Simulation summary

monoclinic HfO2 [P21/c], fluorine atom occupying an oxygen lattice site adjacent to an yttrium atom occupying a hafnium lattice site, charge -1, spin 1/2, on the O site with 3 Hf at a mean 2.08 Å, about C1 symmetry, nucleus: Y with 6 O at 2.15 to 2.33 Å and 1 F at 2.24 Å, part of the defect, 4.22 Å from the atom with the most spin; DFT-HSE06 (remark: hardly checked against measurements for such a metal; the isotropic part lacks core polarization); smallest-magnitude principal value of the ⁸⁹Y hyperfine tensor 0.01 MHz; intermediate-magnitude principal component of A(⁸⁹Y) 0.04 MHz; largest-magnitude principal component of A(⁸⁹Y) 0.09 MHz
cubic Y2O3 [Ia-3], Si on Y's site next to a vacancy of O, charge 0, spin 1/2, on the Y site with 6 O at a mean 2.28 Å, about C1 symmetry, nucleus: Y with 5 O at 2.14 to 2.36 Å, 3.83 Å from the atom with the most spin; DFT-HSE06 (remark: this charge is never the stable one; the isotropic part lacks core polarization); smallest-magnitude principal value of the ⁸⁹Y hyperfine tensor -9.28 MHz; intermediate-magnitude principal component of A(⁸⁹Y) -9.41 MHz; largest-magnitude principal component of A(⁸⁹Y) -13.4 MHz
hafnon (HfO4Si), yttrium atom occupying a hafnium lattice site, charge 0, spin 1/2, about C1 symmetry, nucleus: Y with 8 O at 2.21 to 2.39 Å, part of the defect, 4.8 Å from the atom with the most spin; DFT-HSE06 (remark: the defect's images may have set the spin's place; the isotropic part lacks core polarization); smallest-magnitude principal value of the ⁸⁹Y hyperfine tensor -1.15 MHz; intermediate-magnitude principal component of A(⁸⁹Y) -1.16 MHz; largest-magnitude principal component of A(⁸⁹Y) -3.38 MHz